Calculated properties

formula  system  theory  remark  decadic logarithm of the reverse reaction rate constant, k in s⁻¹, at 250 °C  Arrhenius desorption energy E_des of the gaseous product, T = 250 °C [eV]  log10 of the desorption rate constant of the gaseous product in s⁻¹ at 250 °C  log10 γ (γ = reaction probability per collision) at 250 °C
bare Cu(111)  reaction C3H7Cl2Si* + H2 → C3H8Cl2Si + H* at a full inhibitor layer of trichloro(propyl)silane (bound by Si(nPr)Cl3 → SiC3H7Cl2* + Cl*; 2.0 per nm²), 1.48 nm² cell, gas at 10 Pa  transition-state theory on rev-vdW-DF2//r2SCAN+rVV10  r2SCAN+rVV10 missed its lab check on layers' densities and losses  8.0  0.68  10.5  -8.6